## Cl on O's site in amorphous InGaZnO4 of low density (5.53 g/cm³), at an O site originally bonded to Ga at 1.81 Å, Ga at 1.90 Å, In at 2.14 Å
HISS results
remark: a learned potential made the glass; not checked against measurements; one site in one model
reaction energy for filling the oxygen vacancy with ½Cl2 (charge state 0 → +1, Fermi level at the CBM, negative if favorable): -1.76 eV
reaction energy for filling the oxygen vacancy with ½Cl2 (charge state +2 → +1, Fermi level at the CBM, negative if favorable): -1.97 eV